Simulation summary

Formula	Space group	measured	Theory	Formation energy [eV per atom]
Ba4Mn6BiSbAs6	P4mm	-	r²SCAN	-0.94
Hg3Cd2Te5	P3221	-	r²SCAN	-0.29
PuNi3-type ThFe3	-	-	r²SCAN	0.05
orthorhombic MnUO4	Imma, orthorhombic	-	r2SCAN+U	-2.99
hexagonal In9B	P63/mmc, hexagonal	-	r²SCAN	0.12
orthorhombic Mg3WP4	Pmn21, orthorhombic	-	r2SCAN+rVV10	-0.36
NaCd6Al5As4S8	R3m	-	r2SCAN+rVV10	-0.81
orthorhombic BaCaPd2O5	Cmc21, orthorhombic	-	r²SCAN	-1.77
monoclinic LiMgCrVO4	P2/m, monoclinic	-	r2SCAN+U	-2.50
cubic Pt3S2	I213, cubic	-	r2SCAN+rVV10	0.13
tetragonal Rh4Ga2P	P4/mmm, tetragonal	-	r²SCAN	-0.65
monoclinic Ta2WO7	C2/c, monoclinic	-	r2SCAN+rVV10	-2.75
orthorhombic Tl2UO6	Pbcn, orthorhombic	-	r2SCAN+rVV10	-1.86
Fe2Al5Ge3	Pmma	-	r²SCAN	-0.11
orthorhombic KCuCl3	Pnma, orthorhombic	KCuCl3 (P21/c): formation enthalpy = -667 kJ/mol (single crystal, 298.15 K)	r2SCAN+U	-1.34
monoclinic Zn5Mn3O8	Pm, monoclinic	-	r2SCAN+U	-1.79